LAK run on Ba2Sr2SeSTe2 (Pmm2), 1 + 1 superlattice (remark: doubtful: it includes the strain energy of another functional's geometry) finished: ΔEf = -2.1 eV atom⁻¹
TPSS run on Ti2SnP (No. 194) (remark: doubtful: it includes the strain energy of another functional's geometry) finished: ΔEf = -0.8 eV atom⁻¹
TPSS run on TaAu4Ag (No. 123) (remark: doubtful: it includes the strain energy of another functional's geometry) finished: ΔEf = -0.1 eV atom⁻¹
rVV10 run on Hf2AuIn (No. 139) (remark: doubtful: it includes the strain energy of another functional's geometry) finished: ΔEf = -0.2 eV atom⁻¹